| formula | case | method | remark | enthalpy at 298 K relative to the separated reactants [kJ/mol] |
|---|---|---|---|---|
| product complex for MoO2Br2 + Si(NH2)3 → MoOBr2 + Si(O)(NH2)3 in the gas phase | doublet; second reactant: a molecular model of a K centre, which is a threefold Si with an unpaired electron; surface modeled: silicon nitride | ωB97M-V//ωB97X-D3(BJ) | not checked against measurements | -389.9 |
| ligand-transfer intermediate in the gas-phase reaction AlF3 + In(CH3)3 → Al(CH3)F2 + In(CH3)2F | spin multiplicity 1, containing both the breaking and the forming bonds | PW6B95-D3(BJ)//ωB97X-D3(BJ) | not checked against measurements | -133.9 |
| reactant complex (RC) of the oxidative addition NiCl2(g) + N2H4(g) → Ni(NH2)2Cl2(g) | spin multiplicity 3 | r2SCAN-D4//ωB97X-D3(BJ) | not checked against measurements | -132.1 |
| pre-reactive complex for gas-phase ligand exchange between HfF4 and SiH(CH3)3 to form HfHF3 and SiF(CH3)3 | in the singlet electronic state | PW6B95-D3(BJ)//ωB97X-D3(BJ) | not checked against measurements | -34.3 |
| the reactant complex of the gas-phase oxidative addition Mo(CH2CHCHCH2)2 + HCl → MoH(CH2CHCHCH2)2Cl | triplet | r2SCAN-D4//ωB97X-D3(BJ) | not checked against measurements | -11.1 |
| reactant complex of the gas-phase protolysis Cu(hfac)(cod) + CH3OH → Cu(CH3O)(cod) + Hhfac | singlet; Hhfac: hexafluoroacetylacetone (enol), cod: 1,5-cyclooctadiene, hfac: hexafluoroacetylacetonate | ωB97M-V//ωB97X-D3(BJ) | not checked against measurements | -32.6 |
| an intermediate of the gas-phase insertion ZrF4 + SiF2 → Zr(SiF3)F3 | singlet, with both the old and the new bonds | ωB97M-V//ωB97X-D3(BJ) | not checked against measurements | -82.8 |
| reactant complex of the gas-phase ligand exchange Mo(CH2CHCH2)Cp(CO)2 + AlI3 → MoCpI(CO)2 + Al(CH2CHCH2)I2 | in the singlet electronic state | PW6B95-D3(BJ)//ωB97X-D3(BJ) | not checked against measurements | -88.6 |
| reactant complex of the gas-phase reaction Ru(C2H5)Cp(CO)2 + Si(OH)(OSiH3)3 → Ru(C2H5)(OH)(CO)2 + Si(OSiH3)3(cyclo[CHCHCHCHCH]) | singlet; second reactant: a molecular model of a lone silanol; surface modeled: silica | r2SCAN-D4//ωB97X-D3(BJ) | not checked against measurements | -33.7 |
| pre-reactive complex for gas-phase ligand exchange between Sc(C2H5)2Cl and Zn(C2H5)2 to form Sc(C2H5)3 and Zn(C2H5)Cl | in the singlet electronic state | PW6B95-D3(BJ)//ωB97X-D3(BJ) | not checked against measurements | -110.6 |
| product complex for the gas-phase ligand-exchange reaction GeH4 + Al(CH3)2Cl → GeH3Cl + AlH(CH3)2 | in the singlet electronic state | PBE0-D3(BJ)//ωB97X-D3(BJ) | not checked against measurements | 67.0 |
| an intermediate of the gas-phase ligand exchange Hf(CH3O)2(CH3)2 + Al(CH3)3 → Hf(CH3O)(CH3)3 + Al(CH3O)(CH3)2 | singlet, with both the old and the new bonds | r2SCAN-D4//ωB97X-D3(BJ) | not checked against measurements | -108.7 |
| reactant complex of the gas-phase abstraction Ni(dmap)2 + CH3 → Ni(CH3N(CH3)CH2CH(CH2)O)(dmap) + CH4 | doublet; dmap: 1-dimethylamino-2-propoxide | ωB97M-V//ωB97X-D3(BJ) | not checked against measurements | -11.0 |
| product complex for the gas-phase abstraction reaction TaBr5 + GeH3 → TaBr4 + GeH3Br | multiplicity: doublet | PW6B95-D3(BJ)//ωB97X-D3(BJ) | not checked against measurements; strong spin-orbit coupling is left out | -103.6 |
| intermediate of the gas-phase ligand exchange Ru(CH3)Cp(CO)2 + GeH4 → RuHCp(CO)2 + GeH3CH3 | spin singlet, Ru-C retained and Ru-H formed, other reacting bonds absent | r2SCAN-D4//ωB97X-D3(BJ) | not checked against measurements | 159.4 |
| product complex of the gas-phase protolysis Ni(CH2CHCH2)Cp + H2O2 → Ni(OOH)Cp + CH3CHCH2 | in the singlet electronic state | ωB97M-V//ωB97X-D3(BJ) | not checked against measurements | -25.3 |
| an intermediate of the gas-phase ligand exchange WOF4 + TiCl4 → WOClF3 + TiCl3F | singlet, with both the old and the new bonds | r2SCAN-D4//ωB97X-D3(BJ) | not checked against measurements | -25.0 |
| reactant complex of the gas-phase abstraction Rh(MeCp)(chd) + O → Rh(cyclo[CH2CHCHCHCHCH])(MeCp) + OH | triplet; chd: 1,3-cyclohexadiene | PBE0-D3(BJ)//ωB97X-D3(BJ) | not checked against measurements | -178.7 |
| reactant complex of the gas-phase ligand exchange Cu(hfac)(cod) + BH3 → CuH(cod) + BH2OC(CF3)(CHC(CF3)(O)) | singlet; cod: 1,5-cyclooctadiene, hfac: hexafluoroacetylacetonate | PW6B95-D3(BJ)//ωB97X-D3(BJ) | not checked against measurements | -66.1 |
| an intermediate of the gas-phase protolysis Ru(dmpd)2 + HI → Ru(dmpd)I + Hdmpd | singlet, whose only reacting bonds are the old Ru-C and the new H-C; Hdmpd: 2,4-dimethyl-1,3-pentadiene, dmpd: 2,4-dimethylpentadienyl | PBE0-D3(BJ)//ωB97X-D3(BJ) | not checked against measurements | -9.4 |
| product complex for the gas-phase ligand-exchange reaction Al(C2H5)2(CH3) + Zn(C2H5)2 → Al(C2H5)3 + Zn(C2H5)(CH3) | in the singlet electronic state | PBE0-D3(BJ)//ωB97X-D3(BJ) | not checked against measurements | -55.1 |
| product complex of the gas-phase silylation NbH3Cp2 + SiH4 → NbH3(SiH3)Cp + CpH | in the singlet electronic state | r2SCAN-D4//ωB97X-D3(BJ) | not checked against measurements | 54.8 |
| reactant-side complex in the gas-phase protolytic ligand exchange RuCl4 + CH3CH(CH3)OH → Ru(CH3CH(CH3)O)Cl3 + HCl | in the singlet electronic state | PW6B95-D3(BJ)//ωB97X-D3(BJ) | not checked against measurements; a ground state's spin is unsure | -65.8 |
| intermediate of the gas-phase ligand exchange Sc(N(CH3)2)3 + AlCl3 → Sc(N(CH3)2)2Cl + Al(N(CH3)2)Cl2 | spin multiplicity 1, containing both the breaking and the forming bonds | ωB97M-V//ωB97X-D3(BJ) | not checked against measurements | -273.1 |